Computed values

formula & system & method & remark & result \\
\hline
Al$_2$O$_3$/Al$_{0.25}$Ga$_{0.75}$N(0001) interface with a nearby oxygen vacancy & 2.7 Å into the amorphous Al2O3 from interface 1, the Ga face, (0001), of Al0.25Ga0.75N against Al2O3, total charge +2, reaction: H in the O vacancy + H on a nearby anion → the vacancy + H2 & r²SCAN & one path at one site in one model; the products have a lower arrangement; only H's modes are counted, with one too many at the saddle; not checked against measurements & ZPE correction to E$_a$,fwd with ordinary hydrogen (protium) -0.059 eV; ΔE$_{ZPE}$‡ (forward, D) -0.042 eV; zero-point energy correction to the reverse barrier for hydrogen -0.022 eV; ΔE$_{ZPE}$,rev (D) -0.016 eV; ZPE(final state) − ZPE(initial state), H isotope -0.037 eV; ΔZPE of reaction for D -0.026 eV \\
Ga DB (As_2O back-bonded) near Al$_2$O$_3$/In$_{0.5}$Ga$_{0.5}$As(001) with cation termination & 0.5 Å into the In0.5Ga0.5As from interface 2, the lower cation-terminated (001) face of In0.5Ga0.5As against Al2O3, total charge 0, reaction: Ga-H + NH3 → Ga-NH2 + H2 & r²SCAN & one path at one site in one model; only H's modes are counted; not checked against measurements & ZPE correction to E$_a$,fwd with ordinary hydrogen (protium) -0.119 eV; ΔE$_{ZPE}$‡ (forward, D) -0.084 eV; zero-point energy correction to the reverse barrier for hydrogen 0.030 eV; ΔE$_{ZPE}$,rev (D) 0.021 eV; ZPE(final state) − ZPE(initial state), H isotope -0.149 eV; ΔZPE of reaction for D -0.106 eV \\
Al$_2$SiO$_5$/GaN(0001) interface with a nearby oxygen vacancy & 5.0 Å into the amorphous Al2SiO5 from interface 1, the Ga face, (0001), of GaN against Al2SiO5, total charge 0, reaction: the O vacancy + H2 → 2 H on its cations & r²SCAN & one path at one site in one model; may include a change elsewhere in the stack; only H's modes are counted; not checked against measurements & ZPE correction to E$_a$,fwd with ordinary hydrogen (protium) 0.012 eV; ΔE$_{ZPE}$‡ (forward, D) 0.008 eV; zero-point energy correction to the reverse barrier for hydrogen -0.061 eV; ΔE$_{ZPE}$,rev (D) -0.043 eV; ZPE(final state) − ZPE(initial state), H isotope 0.073 eV; ΔZPE of reaction for D 0.051 eV \\
a regular Hf-O bond near the interface of HfO2 on Si(001) & 1.7 Å into the amorphous HfO2 from interface 1, the upper (001) face of Si against HfO2, total charge 0, reaction: among the atoms of Hf-O + H2O, a step that breaks Si-O, Hf-O and O-H and forms Si-O, Si-O and O-H & r²SCAN & one path at one site in one model; a more direct path may be much lower; more than one step, with one saddle converged; only H's modes are counted, with one too many at the saddle; not checked against measurements & ZPE correction to E$_a$,fwd with ordinary hydrogen (protium) -0.030 eV; ΔE$_{ZPE}$‡ (forward, D) -0.021 eV; zero-point energy correction to the reverse barrier for hydrogen -0.009 eV; ΔE$_{ZPE}$,rev (D) -0.006 eV; ZPE(final state) − ZPE(initial state), H isotope -0.021 eV; ΔZPE of reaction for D -0.015 eV \\
Si DB (SiO2≡Si•) near the SiO$_2$/strained Si$_{0.75}$Ge$_{0.25}$(110) interface (Si$_{0.75}$Ge$_{0.25}$ lattice-matched to Si) & 1.4 Å into the amorphous SiO2 from interface 1, total charge 0, reaction: Si-F + H2O → Si-OH + HF & r²SCAN & one path at one site in one model; an end point may not be fully relaxed; more than one step, with one saddle converged; the reactants have a lower arrangement; only H's modes are counted, with one too many at the saddle; not checked against measurements & ZPE correction to E$_a$,fwd with ordinary hydrogen (protium) -0.099 eV; ΔE$_{ZPE}$‡ (forward, D) -0.070 eV; zero-point energy correction to the reverse barrier for hydrogen -0.069 eV; ΔE$_{ZPE}$,rev (D) -0.049 eV; ZPE(final state) − ZPE(initial state), H isotope -0.030 eV; ΔZPE of reaction for D -0.022 eV \\
O vacancy near the interface of SiO$_2$ on 4H-SiC, polar (0001)/(000-1) faces & 1.2 Å into the amorphous SiO2 from interface 2, the C face, (000-1), of 4H-SiC against SiO2, total charge 0, reaction: among the atoms of Si-Si + H2, a step that breaks H-H and forms Si-H and Si-H & r²SCAN & one path at one site in one model; a more direct path may be much lower; only H's modes are counted; not checked against measurements & ZPE correction to E$_a$,fwd with ordinary hydrogen (protium) 0.067 eV; ΔE$_{ZPE}$‡ (forward, D) 0.048 eV; zero-point energy correction to the reverse barrier for hydrogen -0.099 eV; ΔE$_{ZPE}$,rev (D) -0.070 eV; ZPE(final state) − ZPE(initial state), H isotope 0.166 eV; ΔZPE of reaction for D 0.117 eV \\
Ge DB backed by three Ge atoms near the Ge(001)/HfO$_2$ interface & 0.6 Å into the Ge from interface 1, the upper (001) face of Ge against HfO2, total charge 0, reaction: Ge• + H2O → Ge-OH + H & r²SCAN & one path at one site in one model; the released atom ends up bonded, not free; only H's modes are counted; not checked against measurements & ZPE correction to E$_a$,fwd with ordinary hydrogen (protium) -0.152 eV; ΔE$_{ZPE}$‡ (forward, D) -0.107 eV; zero-point energy correction to the reverse barrier for hydrogen -0.127 eV; ΔE$_{ZPE}$,rev (D) -0.090 eV; ZPE(final state) − ZPE(initial state), H isotope -0.025 eV; ΔZPE of reaction for D -0.018 eV \\
reaction Cu(acac)2* + H* → Cu(acac)* + Hacac* on Al-terminated θ-CuAl2(001) & Hacac: acetylacetone (enol), acac: acetylacetonate & rev-vdW-DF2 & - & zero-point energy contribution to the forward activation barrier -0.09 eV \\
near-interface Si dangling bond with three C back-bonds at Al$_2$O$_3$/4H-SiC(0001) & 0.9 Å into the 4H-SiC from interface 1, the Si face, (0001), of 4H-SiC against Al2O3, total charge -1, reaction: among the atoms of Si-H + H in a bond of the channel, a step that breaks C-H, Si-H, O-Al and Al-O and forms Si-C, Si-H, O-Al, Al-O, Al-H, Al-O, O-Al and Al-H & r²SCAN & one path at one site in one model; a more direct path may be much lower; more than one step, with one saddle converged; only H's modes are counted; not checked against measurements & ZPE correction to E$_a$,fwd with ordinary hydrogen (protium) -0.171 eV; ΔE$_{ZPE}$‡ (forward, D) -0.121 eV; zero-point energy correction to the reverse barrier for hydrogen -0.065 eV; ΔE$_{ZPE}$,rev (D) -0.046 eV; ZPE(final state) − ZPE(initial state), H isotope -0.106 eV; ΔZPE of reaction for D -0.075 eV \\
Si dangling bond back-bonded to two Si atoms and one O atom near the interface of a Si(001)/SiO$_2$/La-doped HfO$_2$ stack & 0.5 Å into the Si from interface 1, the upper (001) face of Si against SiO2, total charge 0, reaction: Si-H → bare Si + H in a nearby bond & r²SCAN & one path at one site in one model; only H's modes are counted; the same calculation in HSE06 missed its lab check & ZPE correction to E$_a$,fwd with ordinary hydrogen (protium) -0.056 eV; ΔE$_{ZPE}$‡ (forward, D) -0.039 eV; zero-point energy correction to the reverse barrier for hydrogen -0.054 eV; ΔE$_{ZPE}$,rev (D) -0.038 eV; ZPE(final state) − ZPE(initial state), H isotope -0.001 eV; ΔZPE of reaction for D -0.001 eV \\
N(Si)2 dangling-bond defect near the interfaces of Si$_3$N$_4$ with the polar faces of GaN & 2.7 Å into the amorphous Si3N4 from interface 1, the Ga face, (0001), of GaN against Si3N4, total charge 0, reaction: N-H + H′2 → N-H′ + HH′ & r²SCAN & one path at one site in one model; only one step of a longer route, starting from an intermediate; only H's modes are counted; not checked against measurements & ZPE correction to E$_a$,fwd with ordinary hydrogen (protium) -0.044 eV; ΔE$_{ZPE}$‡ (forward, D) -0.031 eV; zero-point energy correction to the reverse barrier for hydrogen -0.045 eV; ΔE$_{ZPE}$,rev (D) -0.032 eV; ZPE(final state) − ZPE(initial state), H isotope 0.001 eV; ΔZPE of reaction for D 0.001 eV \\
SiO$_2$/Si(001) (model 2) & Si dangling bond (backed by three Si, a centre of the Pb family) near the interface, 1.2 Å into the Si from interface 2, total charge 0, reaction: Si-H + NH3 → Si-NH2 + H2 & r²SCAN & one path at one site in one model; the bonds that change differ from those named; the products have a lower arrangement; only H's modes are counted; not checked against measurements & ZPE correction to E$_a$,fwd with ordinary hydrogen (protium) -0.203 eV; ΔE$_{ZPE}$‡ (forward, D) -0.144 eV; zero-point energy correction to the reverse barrier for hydrogen -0.046 eV; ΔE$_{ZPE}$,rev (D) -0.033 eV; ZPE(final state) − ZPE(initial state), H isotope -0.157 eV; ΔZPE of reaction for D -0.111 eV \\
Ge DB backed by three Ge atoms near the Ge(001)/GeO$_2$ interface & 1.5 Å into the Ge from interface 2, total charge 0, reaction: Ge• + H2O → Ge-OH + H & r²SCAN & one path at one site in one model; the end is hardly a minimum; more than one step, with one saddle converged; only H's modes are counted; not checked against measurements & ZPE correction to E$_a$,fwd with ordinary hydrogen (protium) -0.288 eV; ΔE$_{ZPE}$‡ (forward, D) -0.203 eV; zero-point energy correction to the reverse barrier for hydrogen -0.013 eV; ΔE$_{ZPE}$,rev (D) -0.009 eV; ZPE(final state) − ZPE(initial state), H isotope -0.274 eV; ΔZPE of reaction for D -0.194 eV \\
oxygen vacancy (V_O) close to the interface between amorphous Al$_2$O$_3$ and amorphous SiO$_2$ & 5.2 Å into the amorphous Al2O3 from interface 1, total charge 0, reaction: among the atoms of the O vacancy + H2, a step that breaks Al-O, Al-H, Al-H, Al-O, Al-H and Al-O and forms Al-O, Al-O, Al-O and Al-H & r²SCAN & one path at one site in one model; a more direct path may be much lower; more than one step, with one saddle converged; the products have a lower arrangement; the end differs between HSE06 and r2SCAN; only H's modes are counted, with one too many at the saddle; not checked against measurements & ZPE correction to E$_a$,fwd with ordinary hydrogen (protium) -0.055 eV; ΔE$_{ZPE}$‡ (forward, D) -0.039 eV; zero-point energy correction to the reverse barrier for hydrogen -0.003 eV; ΔE$_{ZPE}$,rev (D) -0.002 eV; ZPE(final state) − ZPE(initial state), H isotope -0.052 eV; ΔZPE of reaction for D -0.037 eV \\
reaction Ru(CH2CHCHCH2)(PhEt)* → Ru(CH2CHCHCH)(PhEt)* + H* on Ru(0001) precovered with 7.5 H per nm² & 1.59 nm² cell, PhEt: ethylbenzene & rev-vdW-DF2 & the barrier may be far too high, as the path may not begin at the reactant's lowest pose & zero-point energy contribution to the forward activation barrier -0.12 eV \\
dangling orbital on indium coordinated by two As and one O in the vicinity of the interface that HfO$_2$ forms with the In-terminated (001) surface of InAs & 0.3 Å into the InAs from interface 1, the upper cation-terminated (001) face of InAs against HfO2, total charge 0, reaction: among the atoms of In• + HF, a step that breaks As-In and F-H and forms As-H & r²SCAN & one path at one site in one model; a more direct path may be much lower; only H's modes are counted; not checked against measurements & ZPE correction to E$_a$,fwd with ordinary hydrogen (protium) -0.142 eV; ΔE$_{ZPE}$‡ (forward, D) -0.100 eV; zero-point energy correction to the reverse barrier for hydrogen -0.086 eV; ΔE$_{ZPE}$,rev (D) -0.061 eV; ZPE(final state) − ZPE(initial state), H isotope -0.056 eV; ΔZPE of reaction for D -0.039 eV \\
O vacancy near the interface of amorphous SiO$_2$ on one-layer MoS$_2$ & 2.5 Å into the amorphous SiO2 from interface 1, total charge 0, reaction: Si-Si + HCl → Si-Cl + H-Si & r2SCAN+rVV10 & one path at one site in one model; only H's modes are counted; not checked against measurements & ZPE correction to E$_a$,fwd with ordinary hydrogen (protium) -0.081 eV; ΔE$_{ZPE}$‡ (forward, D) -0.058 eV; zero-point energy correction to the reverse barrier for hydrogen -0.102 eV; ΔE$_{ZPE}$,rev (D) -0.072 eV; ZPE(final state) − ZPE(initial state), H isotope 0.021 eV; ΔZPE of reaction for D 0.015 eV \\